First-principles data

[HISS] Mo2P3 in P-6m2, +0.75% biaxial strain in the (0001) plane: lowest optical phonon at the zone centre (negative if imaginary) = 156.2 cm⁻¹